With r2SCAN+rVV10, we obtain for Ga2Sn3Br8 in C2/m an energy above the convex hull of 95 meV per atom, an atomisation energy per atom of 2.85 eV atom⁻¹, a density ρ of 4.27 g/cc and a formation energy with SOC of -0.667 eV atom⁻¹.